At the DFT (PBE) level, ordered Na₀.₅Li₀.₅Si₂N₃ (space group #8) (remark: doubtful: it includes the strain energy of another functional's geometry) shows a formation energy of -1.10 eV per atom. At the DFT (PBEsol) level, Pb5Se4Te (space group R-3m) shows a formation energy of -0.50 eV per atom. At the DFT (PBEsol) level, Mg3ZnO4 (space group P4/mmm) shows a formation energy of -2.47 eV per atom. According to DFT (PBEsol), Cs₃SbAsI₉ (space group #156) has a formation energy of -1.25 eV per atom.